Task: estimate the RPBE//r²SCAN+rVV10 result for the reaction SiH3Cl(g) → SiH3* + Cl* (dissociative adsorption) at neighbouring atoms of two dimers in one row (bare Ge and bare Ge) on Si(001)-(2×1) with all other surface sites capped by H (2.36 nm² surface cell) (remark: not checked against measurements).
Answer: precursor-state adsorption energy before reaction (negative = bound) 0.06 eV and energy of the product relative to the separated reactants -1.33 eV

Q: What does harmonic transition-state theory on rev-vdW-DF2 give for the reaction TiCl2* → TiCl* + Cl* on N/Ti-terminated TiN(100) (remark: this method missed its lab check on barriers; the saddle has no imaginary mode on a rigid slab)?
A: The log₁₀ of the forward rate constant k$_{f}$ (s⁻¹) at 200 °C is -4.6, the log₁₀ of the forward rate constant k$_{f}$ (s⁻¹) at 300 °C is -1.6, the log₁₀ of the forward rate constant k$_{f}$ (s⁻¹) at 400 °C is 0.6 and the log10 of the reverse rate coefficient in s⁻¹ per surface site at 300 °C, for unit coverages of the reacting species is 10.9.

Task: estimate the PBEsol on r²SCAN geometries result for vacancy-mediated migration of W in NbN (space group P$\bar{6}$m2) (substituting for Nb, as a complex with a vacant Nb site) (remark: the same calculation in r2SCAN missed its lab check).
Answer: activation energy for diffusion with a frozen-in vacancy concentration 3.18 eV

Task: estimate the r²SCAN with HSE06 band edges result for a Sr-for-In substitution (SrIn) in ZnInGaO$_{4}$ (space group R3m) (remark: a further charge may be stable; this method missed its lab check).
Answer: most positive stable charge state 0.00 e and lowest charge state that is stable -1 e

Q: What does r²SCAN give for an As-for-Si substitution (AsSi) in HfSiO$_{4}$ (space group I4$_{1}$/amd)?
A: The nearest-neighbour As–O distance, charge state +1 is 1.68 Å, the Δr(As) from the lattice site, q = +1 is 0.00 Å, the nearest-neighbour As–O distance, charge state -1 is 1.83 Å and the Δr(As) from the lattice site, q = -1 is 0.42 Å.

Q: What does r²SCAN+rVV10 give for the band of the Al-O stretch of OH bonded to two Al (mixed with the motion of the slab's own bonds; 3 modes per cell) at the reacting site after the step O-H* + HfCl4 → O-HfCl3* + HCl on surface-hydroxylated α-Al$_{2}$O$_{3}$(0001) with bridge-bonded OH at an areal density of 15.3 nm⁻² (cell area 1.4 nm²) (remark: not checked against measurements; the product may have lower forms; less sure, as it couples to atoms that were held)?
A: The IR intensity per cell with the field normal to the surface is 15 km/mol.

Q: What does ωB97M-V/SMD//B3LYP-D4 with no outer waters give for the aqueous equilibrium [Hf(OH)4(H2O)2] + C2H4O3 ⇌ [Hf(C2H2O3)(OH)2(H2O)3] + H2O (ligand, in any protonation state: glycolate) (remark: not checked against measurements, and ωB97M-V/SMD's mean absolute error on binding constants is 8.1 log units)?
A: The base-10 logarithm of the equilibrium constant at 25 °C is 5.7 and the standard Gibbs free energy change for the reaction at 25 °C is -32.6 kJ mol⁻¹.

Q: What does PBE0-D3(BJ)//ωB97X-D3(BJ) give for the gas-phase dissociative electron attachment e⁻ + Mo(CO)5(CNMe) → Mo(CO)5⁻ + CNMe (CNMe: methyl isocyanide) (remark: not checked against measurements)?
A: The 0 K thermochemical threshold energy is -0.07 eV.

Task: estimate the a mean-field microkinetic model on optB88-vdW//rev-vdW-DF2 (worse than guessing on published processes) result for thermal ALD of Al3Sc on Al/Sc-terminated Al3Sc(111) from Sc(MeCp)3, then AlI3, then H2 (doses: 10 Pa for 2 s then 100 Pa for 10 s then 100 Pa for 10 s, with 5 s purges) (remark: this model missed its lab check; growth from the precursor alone may be false; the precursor already loosens a ligand as it lands; the model has no sink for the precursor's carbon, so any that stays limits growth; no growth of Al3Sc, with solid C favoured; that may be false, as this functional puts deposition too far uphill; not yet steady).
Answer: net growth per cycle of aluminum at a deposition temperature of 200 °C -0.013 atoms/nm² and net growth per cycle of scandium at a deposition temperature of 200 °C 0.00 atoms/nm²

Q: What does rev-vdW-DF2 give for SiH4 adsorbed on Si-terminated Mo3Si(110)?
A: The zero-point energy change on adsorption (ΔZPE) is 0.05 eV, the adsorbate net charge from Bader charge analysis is -0.34 e, the work function change upon adsorption at one adsorbate per 1.35 nm² is -0.01 eV and the highest unscaled harmonic adsorbate frequency ω$_{max}$ is 2085 cm-1.

Q: What does r²SCAN on r²SCAN+rVV10 geometries give for a surface O atom (bonded to Si, and to Hf of the adsorbate; 0.3 Å below the adsorbate-free surface's top heavy atom) beside the adsorbed product of the step O-Hf(OMe)3* + H2S → O-Hf(OMe)2(SH)* + MeOH (earlier: Hf(OMe)4 monomer binds at O-H and loses OMe as MeOH) on α-cristobalite SiO$_{2}$(101) with 4.9 Q³ silanols/nm² (areal coverage of 0.61 per square nanometer) (remark: the product may have lower forms)?
A: The ground-state QTAIM charge of O is -1.46 e and the QTAIM charge of O in the presence of the core hole, including the hole's charge is -0.83 e.

Q: What does r²SCAN on HSE06 geometries give for the C–B complex (CSi–BSi) in β-Si$_{3}$N$_{4}$ (space group P6$_{3}$/m) (charge 0, spin 1/2, about C1 symmetry, nucleus: N with 3 Si at 1.75 to 1.76 Å, 2.78 Å from the atom with the most spin) (remark: in a test radical the isotropic part was over 25% off the all-electron value)?
A: The ¹⁴N isotropic hyperfine coupling constant is 7.94 MHz and the ¹⁴N anisotropic hyperfine constant b (A∥ = a + 2b) is 4.47 MHz.

Task: estimate the a collision-limit estimate on PBE0-D3(BJ) result for the gas-phase reaction Zr(NMe2)3(OPh) → Zr(NMe2)3 + OPh (remark: not checked against measurements).
Answer: upper-bound log10 k(p→∞) at 200 °C, with k in s⁻¹ -26.6, upper-bound log10 k(p→∞) at 300 °C, with k in s⁻¹ -18.6 and upper-bound log10 k(p→∞) at 400 °C, with k in s⁻¹ -13.0

Task: estimate the HSE result for interstitial C near the interface of SiO2 on 4H-SiC(11-20) (0.9 Å into the amorphous SiO2 from interface 1, bonded to 1 C + 1 O at charge +2, bonded to 1 O at charge -2) (remark: one site in one model).
Answer: net spin magnetic moment in charge state +1 1 μ_B, shortest bond distance from the C atom, to a neighbouring O, charge state +1 1.182 Å, IAO charge on the carbon atom (q = +1) 0.23 e and largest atomic Hirshfeld spin population, on O, charge state +1 0.39 μ_B

Task: estimate the RPBE//r²SCAN+rVV10 result for bare buckled-dimer Si(100), p(2×2) cell, following HBr adsorption to 6.8 × 10¹⁴ molecules cm⁻² (1.18 nm² surface cell) (remark: a rebuilt layer, which a real surface needn't reach; r2SCAN+rVV10 missed its lab check on level shifts).
Answer: E$_{vac}$(modified) − E$_{vac}$(unmodified), each relative to the potential deep in the slab 0.38 eV

Task: estimate the LDA result for 6.25 cat.% Gd + 3.12 cat.% Ti co-doped tetragonal HfO$_{2}$ (P42/nmc) with compensating O vacancies on 1.56% of O sites (no applied stress, one SQS realization with cell contents Hf$_{29}$Gd$_{2}$TiO$_{63}$) (remark: not checked against measurements).
Answer: tr(ε$_{∞}$)/3 5.20